{"formula": "TaNb₃CN₃", "sg": "P4mm, #99", "xc": "vdW-DF3-opt2", "density of states within about 0.2 eV of the Fermi energy [states/eV per atom]": 0.412}